orthorhombic Ti$_4$Ni$_2$P$_3$ (titanium nickel phosphide) in Amm2, (010) facet, 5.4 Å film by r2SCAN+rVV10 -> density of electronic states g(E) within roughly 0.2 eV on either side of the Fermi level 1.173 states/eV per atom